Computed values

Crystal & Symmetry & Functional & Calculated Eg [eV] \\
\hline
TaTl3Se4 & I-43m & DD-r²SCANH with spin-orbit coupling & 2.67 \\
PdRaP & P2_13 & PBEsol & 0.00 \\
Ac3SbSe3 & Cc & an optimally tuned hybrid with spin-orbit coupling & 1.55 \\
PbBaTeO6 & P312 & HSE06 & 3.41 \\